Simulation summary

tetragonal Ba1 Nb1 O6 Sr1 Zr1 in P4mm, #99, (100) biaxial strain, ε = +1.2%
functional: PBE
density of states within about 0.2 eV of the Fermi level: 0.241 states/eV per atom
energy relative to the unstrained cell: 3.878 meV/atom
mean in-plane stress, positive in tension: 3.829 GPa

tetragonal Pd2 Pr1 Sb2 in I4/mmm, #139
functional: PBE
remark: doubtful
density of states within about 0.2 eV of the Fermi level: 1.842 states/eV per atom

tetragonal Ag3 Co3 Sb2 in P4mm, #99
functional: r2SCAN
density of states within about 0.2 eV of the Fermi level: 0.529 states/eV per atom
spin polarisation near the Fermi level: -55.76 %
largest spin moment on one atom: 2.038 μB

hexagonal Hf1 Hg6 Mg1 in P-6m2, #187
functional: PBE
density of states within about 0.2 eV of the Fermi level: 0.500 states/eV per atom

cubic Au1 Ga1 Li2 in F-43m, #216, pressure: 5 GPa
functional: MS2
density of states within about 0.2 eV of the Fermi level: 0.274 states/eV per atom
mean Fermi velocity: 10.94 10⁵ m/s

monoclinic As3 Bi7 in Cm, #8
functional: r2SCAN
remark: doubtful
density of states within about 0.2 eV of the Fermi level: 0.107 states/eV per atom

cubic Li2 Mg1 Pb1 in Fm-3m, #225
functional: MS2
density of states within about 0.2 eV of the Fermi level: 0.251 states/eV per atom
mean Fermi velocity: 8.678 10⁵ m/s

MnCoSb4 in P2/m, -2% uniaxial strain along [100]
functional: PBEsol
density of states within about 0.2 eV of the Fermi level: 0.483 states/eV per atom
spin polarisation near the Fermi level: -35.30 %
largest spin moment on one atom: 2.130 μB
energy relative to the unstrained cell: 2.210 meV/atom
uniaxial stress, positive in tension: -1.841 GPa

bcc indium
functional: PBE
density of states within about 0.2 eV of the Fermi level: 0.481 states/eV per atom
mean Fermi velocity: 14.35 10⁵ m/s

NiAl in C2/m
functional: r2SCAN
density of states within about 0.2 eV of the Fermi level: 0.489 states/eV per atom

trigonal ditungsten nitride in P-31m, #162, (0001) biaxial strain, ε = +2%
functional: PBEsol
density of states within about 0.2 eV of the Fermi level: 0.455 states/eV per atom

tetragonal Cu1 Gd1 In1 O4 in I4mm, #107, pressure: 4 GPa
functional: PBEsol
remark: doubtful
density of states within about 0.2 eV of the Fermi level: 0.107 states/eV per atom
spin polarisation near the Fermi level: 6.38 %

orthorhombic Al1 Cu1 in Pmmn, #59
functional: TPSS
density of states within about 0.2 eV of the Fermi level: 0.250 states/eV per atom

hexagonal La1 Os3 Sn2 in P6/mmm, #191
functional: WC
density of states within about 0.2 eV of the Fermi level: 1.176 states/eV per atom

orthorhombic Ni2 Pd1 in Immm, #71
functional: AM05
density of states within about 0.2 eV of the Fermi level: 1.748 states/eV per atom
mean Fermi velocity: 2.275 10⁵ m/s
spin polarisation near the Fermi level: -82.24 %
largest spin moment on one atom: 0.748 μB

monoclinic Co1 Ge1 Pt1 Si1 in P21, #4
functional: PBE
density of states within about 0.2 eV of the Fermi level: 0.394 states/eV per atom